Computed values

DFT (r2SCAN) run on SrCaF (P4/nmm) finished: average 700–1350 nm optical absorption per particle volume for a small spherical nanoparticle in water = 11.8 μm² per μm³, average 400–700 nm optical absorption per particle volume for a small spherical nanoparticle in water = 62.9 μm² per μm³